optB86b-vdW run on ordered Ca₀.₅Ba₀.₅S [R3̄m], (112̄0) surface, thickness t = 8.5 Å (remark: doubtful: it includes the strain energy of another functional's geometry) finished: surface energy = 0.88 J/m2
HSE06@PBE run on Cs2PdC2 [P-3m1] finished: calculated widest gap near the Fermi level = 2.796 eV, calculated gap between filled and empty levels = 2.796 eV
PBEsol run on InGa2AlO6 [R3] finished: energy of formation = -2.11 eV/atom
MS2 run on Ni₃CoSi₈ [Pm3̄m], neutral point defect Ni_{Si}, 24-site supercell finished: density of states within about 0.4 eV of the Fermi level = 0.306 states/eV per atom
PBE run on Zn₂CdS₃ [P3m1], point defect In_{Cd} (site 2 of 2), sublattice concentration 1/6 finished: calculated widest gap near the Fermi level = 1.186 eV, calculated gap between filled and empty levels = 0.000 eV
LDA run on TiPbBr₆ [R3] finished: volume = 29.5 Å³/atom
PBE+D3(BJ) run on ordered SnGe₀.₅Si₁.₅N₄ [Pm], neutral point defect V_{N} (site 7 of 8), 28-site supercell finished: calculated widest gap near the Fermi level = 1.236 eV, calculated gap between filled and empty levels = 0.000 eV
PBE run on Ni₃Pt₂ [C2/m], point defect Fe_{Ni} (site 1 of 2), sublattice concentration 1/18 finished: lattice constant a = 8.269 Å, lattice constant b = 3.740 Å, lattice constant c = 5.861 Å, mean distance from the doped site to its 12 nearest neighbours = 2.634 Å, change in volume per atom = 0.304 %